monoclinic LaAlNb₂O₈ (Cm, No. 8); MACE-MPA-0 (machine-learned potential) (remark: doubtful: it relaxed to a cell whose proportions differ from the given one's by over 8%; without LO-TO splitting); highest phonon wavenumber at q = 0 (without LO–TO splitting) 878 1/cm
hexagonal LaZn₂B (P6₂22, No. 180); SevenNet-l3i5 (machine-learned potential) (remark: without LO-TO splitting); highest phonon wavenumber at q = 0 (without LO–TO splitting) 550 1/cm